DFT results

With DFT (r2SCAN), we obtain for hexagonal nickel(II) telluride ((0001) in-plane biaxial strain of +0.5%) a lowest optical phonon frequency at Γ (imaginary shown as negative) of 88.63 1/cm.